Computed values

Mn-Co-In compound MnCoIn in I4mm, No. 107
functional: DFT (r2SCAN)
E_form: -0.10 eV/atom

Rh-Pt compound RhPt5 in Cmmm, No. 65
functional: mBEEF
remark: doubtful: it includes the strain energy of another functional's geometry
E_form: 0.00 eV/atom

UO2F2 in R-3m, No. 166
functional: rVV10
E_form: -3.39 eV/atom
experiment: formation enthalpy = -1650 kJ/mol (trigonal, 298 K)

CuGeP2 in I-42d, No. 122
functional: DFT (r2SCAN)
E_form: -0.08 eV/atom